Task: estimate the r2SCAN+SOC result for Mo2TaSi3 [Amm2].
Answer: energy of formation -0.15 eV/atom

Q: What does GAM give for GaAlIn3BAs6 [Cm]?
A: The energy of formation is 0.09 eV/atom.